Simulation summary

HfMoSi (space group Ima2)
functional: PET-OMAD-S (machine-learned potential)
lowest zone-centre optic mode frequency (negative when imaginary): 108.9 cm-1

AlGaPAs (space group Pmm2, No. 25)
functional: MACE-MPA-0 (machine-learned potential)
lowest zone-centre optic mode frequency (negative when imaginary): 101.0 cm-1

ScAlN2 (space group P4/mmm, No. 123)
functional: PBE
remark: doubtful
lowest zone-centre optic mode frequency (negative when imaginary): 137.2 cm-1
direction-averaged optical dielectric constant: 9.293

rock-salt PbSe (space group Fm-3m), -2% biaxial strain in the (001) plane
functional: PET-MAD-S 1.6 (machine-learned potential)
lowest zone-centre optic mode frequency (negative when imaginary): 46.55 cm-1

chalcopyrite AISe
functional: PBE+D4
lowest zone-centre optic mode frequency (negative when imaginary): 17.41 cm-1

1T-platinum(IV) selenide, -2% uniaxial strain parallel to [1-100]
functional: optB88-vdW
remark: doubtful: it relaxed to a cell whose proportions differ from the given one's by over 8%
lowest zone-centre optic mode frequency (negative when imaginary): 160.2 cm-1

YNaOS (space group P3m1), on the lattice of YAgOS
functional: PBEsol
lowest zone-centre optic mode frequency (negative when imaginary): -143.6 cm-1

YGa2InN4 (space group P2/m, No. 10)
functional: PBEsol
lowest zone-centre optic mode frequency (negative when imaginary): 84.26 cm-1

CdZnSeTe (space group P3m1, No. 156), (0001) in-plane biaxial strain of -0.5%
functional: PBE
lowest zone-centre optic mode frequency (negative when imaginary): -29.87 cm-1

Ge3Si5 (space group Pmm2, No. 25), (001) in-plane biaxial strain of +1.5%
functional: GFN1-xTB (tight binding)
lowest zone-centre optic mode frequency (negative when imaginary): 82.42 cm-1

Y2CaSe4 (space group Fd-3m)
functional: PET-OMAD-S (machine-learned potential)
lowest zone-centre optic mode frequency (negative when imaginary): 41.42 cm-1

manganese ditelluride (space group Fd-3m, No. 227)
functional: PBE
lowest zone-centre optic mode frequency (negative when imaginary): 63.70 cm-1

TaNbP2 (space group P-6, No. 174)
functional: PET-OMAD-S (machine-learned potential)
lowest zone-centre optic mode frequency (negative when imaginary): -27.47 cm-1

aluminum orthotantalate (space group P-4m2, No. 115)
functional: LDA
lowest zone-centre optic mode frequency (negative when imaginary): -78.95 cm-1
direction-averaged optical dielectric constant: 5.417
mean long-wavelength refractive index: 2.327
double refraction (n_e − n_o): -0.286

La2CoHfO6 (space group P4/mmm, No. 123)
functional: PET-OMat-S (machine-learned potential)
lowest zone-centre optic mode frequency (negative when imaginary): -103.4 cm-1

La2YAlO6 (space group P4/mmm, No. 123)
functional: SevenNet-0 (machine-learned potential)
lowest zone-centre optic mode frequency (negative when imaginary): -279.6 cm-1